Calculated properties

crystal & method & remark & E_TS relative to the gas-phase reactant [eV] \\
\hline
reaction Al(N(CH3)2)2(Cp)* → Al(N(CH3)2)2* + (Cp)* on Al/Cu-terminated θ-CuAl2(101) & optB88-vdW//rev-vdW-DF2 & the same calculation in rev-vdW-DF2 missed its lab check; the saddle has no imaginary mode on a rigid slab & -2.05 \\